Computed values

compound & case & method & remark & Si 2p3/2 core-electron binding energy shift (ΔCEBE) relative to Si attached to 3 H and N in an isolated SiH$_3$(NSi$_2$H$_6$) molecule [eV] \\
\hline
fluorinated (-111) surface of monoclinic HfO$_2$ with 18.3 F atoms per nm² & Si atom (bonded to 3 H and N; Si-N 1.70 Å) of intact adsorbed trisilylamine, θ = 0.76 nm⁻² & HSE06 ΔSCF on r2SCAN+rVV10 geometries & not checked against measurements; the surface is metastable, as it has a lower form; a bond of the surface opens & 0.14 \\